Task: estimate the DFT (r2SCAN) result for SrAgZn2Ge (Imm2).
Answer: reflectance dip wavelength 500 nm and reflectance at the dip minimum 49 %

Q: What does DFT (r2SCAN) give for K3Al2(PO4)3 (#33)?
A: The average QTAIM charge of K is 0.89 e, the average QTAIM charge of Al is 2.59 e, the average QTAIM charge of P is 3.89 e and the average QTAIM charge of O is -1.63 e.